Crystal	System	Functional	Remark	Result
the reactant complex of the gas-phase protolysis SiHCl3 + (CH3)2NNH2 → SiCl3NHN(CH3)2 + H2	singlet	ωB97X-D3(BJ)	-	Si-H distance (bond that the reaction breaks) 1.48 Å; Si-H Mayer bond order (bond that the reaction breaks) 0.90; H-N distance (bond that the reaction breaks) 1.02 Å; H-N Mayer bond order (bond that the reaction breaks) 0.97; Si-N distance (bond that the reaction forms) 2.18 Å; Si-N Mayer bond order (bond that the reaction forms) 0.53
gas-phase oxidative addition Mo(CH2CHCH2)Cp(CO) + SiH2Cl2 → MoH(CH2CHCH2)(SiHCl2)Cp(CO)	-	ωB97X-D3(BJ)	-	Si-H distance (broken bond, in the product) 2.04 Å; Si-H Mayer bond order (broken bond, in the product) 0.17; Mo-Si distance (new bond in the product) 2.42 Å; Mo-Si Mayer bond order (new bond in the product) 0.91; Mo-H distance (new bond in the product) 1.70 Å; Mo-H Mayer bond order (new bond in the product) 0.60
intermediate in the aqueous oxidation of the Si-H bond of Si(BH3⁻)(SiH3)(OH)-H (a cluster model of silicon with boron) by HO2⁻	3 further explicit waters, etchant at 1 mol/L, multistep oxidation; at this point: adduct	B3LYP-D4/C-PCM	continuum solvation is poor at so high a charge	Si-H distance (bond to the leaving group) 1.500 Å
second transition state in the aqueous cleavage of the Si-H bond of Si(NH2)3-H (a cluster model of hydrogen-rich nitride or polysilazane) by water	3 further explicit waters, in pure water, associative path; at this point: Si-O forms and 2 H transfers	B3LYP-D4/C-PCM	-	Si-H distance (bond to the leaving group) 1.494 Å; magnitude of the imaginary frequency 115 cm-1; Si-O distance (forming bond) 2.329 Å; angle between the forming bond and the bond to the leaving group 76 degrees
gaseous SiH3(OCH2CF3)	-	PBE0-D3(BJ)	-	Si-H distance (centre to ligand) 1.482 Å; Si-O distance (centre to ligand) 1.655 Å; intrinsic atomic orbital charge on the central Si 0.90 e; Bader charge on the central Si 2.86 e
the gas-phase abstraction SiH3N(CH3)2 + NH2 → SiH2N(CH3)2 + NH3	-	ωB97X-D3(BJ)	-	Si-H distance (reacting bond in the first reactant) 1.49 Å; Si-H Mayer bond order (reacting bond in the first reactant) 0.95; Hirshfeld charge on the Si in the first reactant 0.34 e
intermediate in the aqueous cleavage of the Si-H bond of Si(OSiH3)(SiH3)2-H (a cluster model of silicon's native oxide) by OH⁻	3 further explicit waters, etchant at 1 mol/L, associative path; at this point: adduct	B3LYP-D4/C-PCM	-	Si-H distance (bond to the leaving group) 1.484 Å
reactant complex of the gas-phase oxidative addition MoCp2 + SiH4 → MoH(SiH3)Cp2	triplet state	ωB97X-D3(BJ)	-	Si-H distance (bond that the reaction breaks) 1.48 Å; Si-H Mayer bond order (bond that the reaction breaks) 0.95; Mo-Si distance (bond that the reaction forms) 4.25 Å; Mo-Si Mayer bond order (bond that the reaction forms) 0.03; Mo-H distance (bond that the reaction forms) 3.88 Å; Mo-H Mayer bond order (bond that the reaction forms) 0.00